Calculated properties

PF3 adsorbed on Ru(0001) precovered with 5.9 CO per nm², 1.02 nm² cell
functional: rev-vdW-DF2
nearest surface Ru distance from adsorbate P: 2.21 angstrom
intramolecular F–P bond length of the adsorbed species: 1.58 angstrom